DFT (PBE) gives neutral Sn(I) in Sn6As3I2Cl (space group C2/m) (36-atom supercell, elemental reference states) (remark: doubtful) a formation energy of 1.52 eV.

DFT (r2SCAN) gives neutral Te(Sb) (next to 2 Se and 4 Te) in ordered Sb2Se1.5Te1.5 (space group P-1) (30-atom supercell, elemental reference states) (remark: doubtful: it includes the strain energy of another functional's geometry) a formation energy of 1.08 eV.

DFT (PBE) predicts that neutral In(Al) in AlGaInP3 (space group P3m1) (24-atom supercell, elemental reference states) (remark: doubtful: it includes the strain energy of another functional's geometry) has a formation energy of 0.96 eV.

rVV10 gives a neutral O interstitial in WMoTeSe3 (space group Cm) (24-atom cell, from the pure elements) a formation energy of 0.13 eV.

TPSS gives neutral In(Y) in InSc3Y2N6 (space group C2/m) (24-atom supercell, elemental reference states) (remark: doubtful: it includes the strain energy of another functional's geometry) a formation energy of 4.06 eV.

PBEsol+D3 gives a neutral As vacancy (site 2 of 2) in Al4PAs2Sb (space group Pm) (32-atom cell, from the pure elements) (remark: doubtful: it includes the strain energy of another functional's geometry) a formation energy of 3.39 eV.

PET-OMat-S (machine-learned potential) predicts that neutral Ge(Te) (next to 3 Sc) in ScGe2SbTe5 (space group P3m1) (36-atom supercell, elemental reference states) (remark: doubtful: it includes the strain energy of another functional's geometry) has a formation energy of 2.57 eV.

PBE+D3 predicts that neutral V(N) in germanium nitride (space group I-43d) (supercell of 28 atoms, under nitrogen-rich conditions) (remark: doubtful: it includes the strain energy of another functional's geometry) has a formation energy of 2.43 eV.

DFT (r2SCAN) gives neutral H(i) in beta-molybdenum diboride (space group R-3m) (supercell of 24 atoms, under molybdenum-rich conditions) a formation energy of 1.11 eV.

PET-OMat-S (machine-learned potential) predicts that neutral V(Zn) in beta1-ZnNi (32-atom supercell at +3% equibiaxial strain parallel to (001), Zn-rich growth conditions) has a formation energy of 1.96 eV.

WC predicts that neutral V(O) (site 6 of 8) in ordered Hf0.25Ti0.75O2 (space group Pm) (24-atom supercell, elemental reference states) (remark: doubtful: it includes the strain energy of another functional's geometry) has a formation energy of 6.18 eV.

WC predicts that neutral V(K) in potassium tetrachloropalladate(II) (space group P4/mmm) (28-atom supercell, elemental reference states) (remark: doubtful: it includes the strain energy of another functional's geometry) has a formation energy of 4.85 eV.

DFT (PBE) predicts that neutral V(Te) in PdTeSe (space group P3m1) (27-atom supercell, elemental reference states) (remark: doubtful: it includes the strain energy of another functional's geometry) has a formation energy of 1.29 eV.

DFT (PBEsol) gives neutral V(Ga) (6-fold site) in AlGaO3 (space group R3m) (40-atom supercell, elemental reference states) a formation energy of 8.92 eV.

PW91 predicts that neutral In(P) in AlInPAs (space group R3m) (28-atom supercell, elemental reference states) (remark: doubtful: it includes the strain energy of another functional's geometry) has a formation energy of 3.60 eV.

DFT (PBEsol) predicts that neutral V(Si) in Zr3Si3N8 (space group R3) (28-atom supercell, elemental reference states) has a formation energy of 6.68 eV.